Calculated properties

We ran HISS on O-deficient site (V_O) with 2 H added, close to the a-ZrO2/a-SiO2 interface (1.2 Å into the a-ZrO2 from interface 1) (remark: one site in one model; the same calculation in HSE06 missed its lab check) and found that its Et − Ev (+2/0), a-ZrO2 is 4.02 eV.

We ran DFT (r2SCAN) on interstitial O near the interface of amorphous ZrO2 on amorphous Al2O3 (4.3 Å into the amorphous ZrO2 from interface 1, bonded to 1 O + 2 Zr at charge +2, bonded to 3 Zr at charge -2) (remark: one site in one model; a metastable level in HSE06; the glass itself may hold the carrier; its depth differs with its charge; the same calculation in HSE06 missed its lab check) and found that its Et − Ev (+1/0), a-ZrO2 is 0.22 eV and its Et − Ev (-1/-2), a-ZrO2 is 0.81 eV.